Calculated properties

Formula & Space group & System & Theory & Electronic DOS in a window of about ±0.4 eV centered on the Fermi energy [states/eV per atom] \\
\hline
HfV6Ga6 & Immm & point defect v(Ga)× (7-fold site), periodic cell with 26 atoms & DFT (r2SCAN) & 0.791 \\